First-principles data

Task: estimate the DD-PBE0 on HSE06 geometries result for a defect pair of Zr-site Ge and Zr-site Hf in monoclinic ZrO$_2$ [P2$_1$/c] (charge +1, spin 1/2, about C1 symmetry, nucleus: Zr with 7 O at 2.03 to 2.22 Å, 2.22 Å from the atom with the most spin) (remark: the isotropic part is numerically unsure by about 3 MHz; the isotropic part lacks core polarization).
Answer: ⁹¹Zr Fermi contact term A$_{iso}$ 8.84 MHz

Q: What does DD-PBE0 on HSE06 geometries give for La on Hf's site next to a vacancy of O in HfZrO4 [Pc] (polar orthorhombic phase, Hf and Zr in alternate (001) planes, charge -2, spin 1/2, on the O site with 2 Hf and 1 Zr at a mean 2.11 Å, about C1 symmetry, nucleus: Zr with 7 O at 2.04 to 2.33 Å, 6.19 Å from the atom with the most spin) (remark: hardly checked against measurements for such a metal; much of the isotropic part may be the PAW potential's error; the isotropic part is numerically unsure by about 3 MHz; the orbital term is left out, and may be large; the isotropic part lacks core polarization)?
A: The ⁹¹Zr Fermi contact term A$_{iso}$ is 8.35 MHz.

Task: estimate the PBEsol on HSE06 geometries result for a vacancy of O in ZrSiO4 [I41/amd] (charge +1, spin 1/2, about Cs symmetry, nucleus: Zr with 7 O at 2.03 to 2.27 Å, 3.78 Å from the atom with the most spin) (remark: this charge is never the stable one; the isotropic part is numerically unsure by about 3 MHz; the isotropic part lacks core polarization).
Answer: ⁹¹Zr Fermi contact term A$_{iso}$ -12.7 MHz